Simulation summary

According to HSE06, the (112̄0) surface plane of rhombohedral CdInAsS (space group R3m, No. 160) (t_film = 12.7 Å) has a theoretical minimum vertical band gap of 1.665 eV.
At the BLYP level, Ag substituting for Cd in CdSnPSb (space group Cc) (10% Ag) shows a theoretical HOMO-LUMO gap of 0.000 eV.
According to r2SCAN, orthorhombic La₂Pt₃GaSi₄ (space group C222, No. 21) has an average DOS within approximately ±0.4 eV of the Fermi level of 0.312 states/eV per atom.
According to LDA, the (112̄0) surface plane of trigonal SrBeAsH (space group P3m1, No. 156) (t_film = 7.9 Å) has an electron affinity (EA) of 3.14 eV.